K2Ag2ZrSe4 in C222 by r²SCAN+rVV10 => avg. Bader vol. (K) 23.0 Å³, avg. Bader vol. (Ag) 23.2 Å³, avg. Bader vol. (Zr) 14.8 Å³, avg. Bader vol. (Se) 36.8 Å³
Sr2Cu16Zn in R3m, no. 160 by DFT (r2SCAN) => shortest Cu–Zn bond length 2.41 Å, nearest-neighbour spacing d(Cu–Cu) 2.45 Å, shortest Sr–Cu bond length 3.09 Å
SrRuIrO6 in P312, no. 149 by r²SCAN shifted to the HSE06 gap => theoretical absorption threshold measured from the band-gap energy 0.14 eV, photon energy hν at the 10 per micron onset of direct absorption 2.04 eV, α_dir(589 nm) 21 per μm, maximum theoretical PV efficiency for a 0.5-micrometer-thick absorber (direct absorption only) 24.5 %
RuO2F in Pnna by DFT (r2SCAN) => maximum spin moment within an atomic sphere 1.20 μ_B, stabilization energy of the best altermagnetic state over the best competing magnetic state -295 meV per magnetic atom
Sr2BiRhO6 in C2/m, no. 12 by DFT (r2SCAN) => net magnetic moment μ 0.00 μ_B/atom
ordered Sr0.2Ca0.8Pd in P4/mmm, no. 123 by DFT (r2SCAN) => shear elastic modulus 22.8 GPa, elastic modulus (E) 60.6 GPa, Poisson's ratio (μ) 0.33, calculated density 5.82 g/cm^3, bulk modulus 58.3 GPa, Ranganathan–Ostoja-Starzewski anisotropy index 0.08
CaMgCrO4F in C2/c by r²SCAN+U shifted to the HSE06 gap => long-wavelength refractive index 1.87, high-frequency dielectric constant 3.48, refractive index n (λ = 589 nm) 1.92, Δn (long-wavelength limit) 0.050, optical birefringence at 589 nm 0.070, photon energy hν at the 1 per micron onset of direct absorption 2.64 eV
Ti7Zn2In3 in Fmmm, no. 69 by DFT (r2SCAN) => mean Bader effective charge QB of Ti 0.74 e, mean Bader effective charge QB of Zn -0.99 e, mean Bader effective charge QB of In -1.06 e